| crystal | symmetry | functional | remark | result |
|---|---|---|---|---|
| Cs2LiRhBr6 | P-3m1 | GGA-PBEsol | doubtful | direction-averaged hole mass m_h (harmonic mean) 2.449 m0 |
| Rb2CsAs | Fm-3m | SG4 | - | direction-averaged hole mass m_h (harmonic mean) 0.775 m0; shear modulus (VRH average) 6.82 GPa; aggregate Young's modulus Y (VRH) 17.46 GPa; single-crystal elastic constant C11 17.92 GPa; single-crystal elastic constant C12 10.84 GPa |
| TaCa4SbN6 | C2 | HSEsol+SOC | - | direction-averaged hole mass m_h (harmonic mean) 0.532 m0; shear modulus (VRH average) 51.04 GPa; aggregate Young's modulus Y (VRH) 134.5 GPa; maximum zone-centre phonon frequency ω_max of the modelled cell 795.3 cm^-1; ΔE_mix vs. C2/c Ca2TaN3 and C2/c Ca2SbN3 33.48 meV atom⁻¹; ν_H 0.317 |
| Na4H4TeS3 | Cm | MS1 | - | direction-averaged hole mass m_h (harmonic mean) 1.044 m0 |
| InTl3K2Br6 | C2 | GGA-PBEsol | doubtful | direction-averaged hole mass m_h (harmonic mean) 0.689 m0 |
| LiScTe2 | P-3m1 | GAM | - | direction-averaged hole mass m_h (harmonic mean) 0.295 m0; shear modulus (VRH average) 20.18 GPa; aggregate Young's modulus Y (VRH) 49.19 GPa; single-crystal elastic constant C11 64.24 GPa; single-crystal elastic constant C12 18.41 GPa |
| Pd3LiNaO4 | Imm2 | HISS | - | direction-averaged hole mass m_h (harmonic mean) 0.672 m0; maximum zone-centre phonon frequency ω_max of the modelled cell 676.5 cm^-1 |
| Ga7P4As3 | R3m | r²SCAN | - | direction-averaged hole mass m_h (harmonic mean) 0.188 m0 |
| Na2RbP | Fm-3m | r²SCAN | - | direction-averaged hole mass m_h (harmonic mean) 0.393 m0 |
| Sc3RbK2Se6 | Cm | mBJ | - | direction-averaged hole mass m_h (harmonic mean) 0.599 m0 |
| InBiNa2Te4 | P2/m | r²SCAN | - | direction-averaged hole mass m_h (harmonic mean) 0.610 m0 |
| AgHSe | Aem2 | r2SCAN+D3(BJ) | - | direction-averaged hole mass m_h (harmonic mean) 0.453 m0 |